DFT results

## SnGe₂O₆ [C2, #5]
TPSS results
remark: doubtful: it includes the strain energy of another functional's geometry
excess enthalpy over a mechanical mixture of P3221 GeO₂ and P3221 SnO₂: -10.39 meV atom⁻¹